an antiparallel bilayer of PtSe2 on HfS2 midway between AbC AcB and AbC BaC stacking, sites lettered from the bottom, anions in capitals, strained to a common lattice by rev-vdW-DF2 (remark: not checked against measurements) => potential step (top vacuum minus bottom vacuum) -26.7 mV
amorphous SiO2 surface with an OH density of 4.1 nm⁻², full inhibitor layer of butanethiol (bound by BuSH + OH* → C4H9S* + H2O), in-plane cell area 1.45 nm², areal density of 3.4 molecules/nm² by HSE06-D3(BJ)//r2SCAN+rVV10 (remark: r2SCAN+rVV10 missed its lab check on layers' densities and losses; one patch of a glass that a learned potential made; the full layer is unfavourable at 200 °C and 100 Pa; the slab has a lower form; this layer may not form) => mean reaction energy per molecule 0.19 eV, ΔE_r of re-attaching the weakest-held molecule 0.52 eV
VSi2 (P6222), free-standing [2-1-10] NW (diameter 0.46 nm), V2Si4 per period, 6 atoms in total by RPBE on rescaled r2SCAN geometries (remark: this method missed its lab check on elements' work functions; counted from a Fermi level inside its gap) => workfunction ϕ 4.40 eV
OH-terminated amorphous InGaZnO4 (6.9 OH nm⁻²), surface Ga atom (bonded to 5 O; 4.4 Å below the adsorbate-free surface's top heavy atom) beside intact adsorbed Si2Cl6, surface coverage 0.86 nm⁻² by r2SCAN ΔSCF on r2SCAN+rVV10 geometries (remark: its lab check passed, but had no case like this; one small patch, and a learned potential made the glass; the surface is metastable, as it has a lower form; at best metastable, as a reacted form is lower; a bond of the surface opens) => Ga 2p3/2 chemical shift referenced to the substrate's own Ga 2p3/2 line -0.05 eV, Ga 2p3/2 initial-state shift vs. the substrate line -0.18 eV, Ga 2p3/2 final-state shift vs. the substrate line 0.13 eV
slab of Si0.5Ge0.5(100)-(2×1) with each dimer atom's dangling bond saturated by one H and a further 6.5 O atoms adsorbed per nm², reaction O(g) → O(surface), cell area 1.23 nm² by RPBE//r2SCAN+rVV10 (remark: r2SCAN+rVV10 missed its lab check on metals; a rebuilt layer, which a real surface needn't reach; one random arrangement of the alloy) => integral reaction energy at this coverage, averaged from zero coverage -6.07 eV
gaseous MnH(CO)5⁺, doublet, cation of: pentacarbonylhydridomanganese by ωB97X-D3(BJ) => largest carbon–manganese–hydrogen bond angle 180 degrees
CdBaGe (P63/mmc), crystal structure from r2SCAN by r2SCAN + SOC (remark: its Fermi surface is small, so slight doping could change this greatly) => average Fermi velocity 3.90 ×10⁵ m/s
gallium-doped wurtzite Al0.67Sc0.33N (16.7% of cation sites), (0001) epitaxial film, biaxial strain of +1%, alloy modelled by one Al24Sc16Ga8N48 SQS, spatially uniform P reversal passing through hexagonal BN-like layers by r2SCAN (remark: not checked against measurements) => energy barrier to polarisation reversal, ΔE_b 217.1 meV per formula unit, energy of the switched state relative to the initial state, with the dopant sites unchanged 2.2 meV per formula unit
SiO2 on Si(110), Si dangling bond (backed by three Si, a centre of the Pb family) near the interface, 0.9 Å into the Si from interface 1, total charge 0, reaction: Si• + NH3 → Si-NH2 + H by HISS (remark: one path at one site in one model; the released atom ends up bonded, not free; an end point may not be fully relaxed; the path dips below its start; not checked against measurements) => energy change of the reaction (products minus reactants) 0.21 eV
gas-phase dissociation Ni(EtCp)H⁻ → NiH + EtCp⁻ by ωB97M-V//ωB97X-D3(BJ) (remark: not checked against measurements; the double hybrid and the other functionals disagree) => energy of dissociation at 0 K 2.25 eV
the reaction Al(C2H5)3* → Al(C2H5)2* + C2H5* on Al/Ni-terminated NiAl(110) precovered with 6.4 Cl per nm², 0.94 nm² cell by optB88-vdW//rev-vdW-DF2 (remark: the same calculation in rev-vdW-DF2 missed its lab check on clean surfaces' barriers; the layer rearranges into a higher form than its reference, and a lower one may exist; it may split as it lands; the search may have missed a lower arrangement of the layer) => E_TS − E_IS, with the adsorbed reactant as initial state 0.23 eV
reaction Mo(acac)* + O* → Mo(CH3C(O)CHC(CH2)O)* + OH* on Mo(111), acac: acetylacetonate by harmonic transition-state theory on rev-vdW-DF2 (remark: this method missed its lab check on barriers) => 200 °C forward rate constant per site at unit coverages, log10(k/s⁻¹) 4.6, 300 °C forward rate constant per site at unit coverages, log10(k/s⁻¹) 5.9, 400 °C forward rate constant per site at unit coverages, log10(k/s⁻¹) 6.9, log10 of the backward rate constant in site⁻¹ s⁻¹ at 300 °C and unit coverages 6.2